Calculated properties

Task: estimate the r²SCAN+rVV10 result for a neutral S vacancy in FeS (iron monosulfide) [No. 129] (32-atom cell) (remark: doubtful).
Answer: density of states within about 0.4 eV of the Fermi level 0.487 states/eV per atom, net spin moment of the cell 0.008 μB and largest spin moment on one atom 2.568 μB